C12H16K2MgN12O16 (C2/m) / r2SCAN+rVV10 / VB1–VB2 splitting: 0.03 eV
AgZnGa6 (C2/m) / DFT (r2SCAN) / N_4d(EF) of Ag in states/(eV·Ag atom): 0.058 / N_3d(EF) of Zn in states/(eV·Zn atom): 0.014 / N_4s(EF) of Ga in states/(eV·Ga atom): 0.076 / N_4p(EF) of Ga in states/(eV·Ga atom): 0.30
PdFe2Zr6 (Immm) / DFT (r2SCAN) / Fermi-level density of states: 0.91 per eV per atom
NpMgO4 (Cmmm) / DFT (r2SCAN) / electron effective mass along c: 1.6 m0 / effective mass of electrons along the crystallographic b axis: 21 m0 / conduction-band effective mass along a: 21 m0
Ga2Y4O9 (P21/c) / DFT (r2SCAN) / Y 4d orbital occupancy per atom: 1.1 / occupied Y 4d band center relative to the valence band maximum: -2.14 eV / Ga 4s orbital occupancy per atom: 0.5 / occupied Ga 4s band center relative to the valence band maximum: -5.07 eV / Ga 4p orbital occupancy per atom: 0.8 / occupied Ga 4p band center relative to the valence band maximum: -2.92 eV
ZnPd3Hf2 (P4mm) / DFT (r2SCAN) / volume-specific absorption cross-section σ_abs/V of a small sphere in H₂O (400–700 nm): 12 μm²/μm³ / volume-specific absorption cross-section σ_abs/V of a small sphere in H₂O (700–1350 nm): 6.4 μm²/μm³
TmTl2NaF6 (C2/m) / DFT (r2SCAN) / V/N: 16.7 Å³ per atom
TiZr3N (Pm-3m) / DFT (r2SCAN) / magnetic moment: 0.00 μB per atom
Ti4Mn3Ir (Pmmm) / DFT (r2SCAN) / shortest Ti–Mn bond length: 2.53 angstrom / shortest Ti–Ir bond length: 2.63 angstrom
ZrSc3 (P63/mmc) / DFT (r2SCAN) / magnetic moment: 0.43 μB per atom
Th2MnN4 (I4/mmm) / r2SCAN shifted to the HSE06 gap / calculated absorption onset relative to the band gap: 0.38 eV / E_onset (direct absorption, α = 10/μm): 1.34 eV / direct contribution to the absorption coefficient at 589 nm: 21 per μm / photovoltaic efficiency limit of a 0.5 μm film from direct optical transitions: 13.2 %
Al4Cu2Ir (Cmmm) / DFT (r2SCAN) / unscreened free-carrier plasma energy ħω_p: 5.07 eV / smallest principal Drude plasma energy ħω_p: 4.70 eV / energy of the lowest-lying plasmon: 18.37 eV / total solar absorptance of an opaque surface: 48 % / VLT (10 nm film): 26 % / bandwidth of hyperbolic dispersion: 0.00 eV
Mo2Fe2MgO8Cl2 (C2/m) / r2SCAN+U / antiferromagnetic-to-paramagnetic transition temperature: 31 K / MFA critical temperature Tc: 68 K / paramagnetic Curie temperature θp: -68 K / bandwidth of the spin-wave dispersion: 8.8 meV / highest magnon speed: 6.3 km/s / lowest magnon velocity: 1.5 km/s
PdSe2 (P21/c) / r2SCAN+rVV10 / B/G: 2.02 / compressional wave velocity: 3.25 km/s / shear sound velocity: 1.77 km/s / average sound speed v_avg: 1.98 km/s / Debye temperature: 210 K / amorphous limit of the lattice thermal conductivity: 0.48 W/(m·K)
RbPuIrO6 (C2/m) / r2SCAN+U / saturation magnetic polarisation Js: 0.060 T / spin polarisation at the Fermi level: 20 %
Cu3NaF7 (C2/c) / r2SCAN+U / calculated smallest direct gap: 3.06 eV
Ir2Ca3Si3 (Pnma) / DFT (r2SCAN) / ρλ figure of merit along the worst transport axis: 50.6 ×10⁻¹⁶ Ω m²
Zr4YO9 (P1) / hybrid DFT (HSE06) / maximum magnitude of the atomic-sphere moment μ(Zr): 0.17 μB
VCr2Na2Se6 (C2/m) / DFT (r2SCAN) / saturation magnetic polarisation Js: 0.34 T / spin polarisation at the Fermi level: 83 %
TcRb2F6 (P-3m1) / DFT (r2SCAN) / largest on-site spin moment (sphere-integrated): 1.73 μB
HfHg3Te2F6 (P-3m1) / r2SCAN+rVV10 / electron mass m* in the basal (ab) plane: 0.53 m0 / electron effective mass along c: 0.87 m0
Mo3GdBaKO12 (C2) / DFT (r2SCAN) / magnetic moment: 0.00 μB per atom
Au2Pd2Sc (C2/m) / DFT (r2SCAN) / plasma energy: 3.79 eV / RMS Fermi velocity: 4.57 ×10⁵ m/s / product of resistivity and mean free path: 16.6 ×10⁻¹⁶ Ω m² / minimum unscreened plasma frequency: 2.95 eV / largest principal plasma frequency: 4.23 eV / ρλ along the most favorable axis: 13.6 ×10⁻¹⁶ Ω m²
Hf2FeNiBi2 (I-42d) / DFT (r2SCAN) / Bi 6s orbital occupancy per atom: 1.6 / occupied Bi 6s band center relative to the valence band maximum: -11.73 eV / Bi 6p orbital occupancy per atom: 3.6 / occupied Bi 6p band center relative to the valence band maximum: -3.65 eV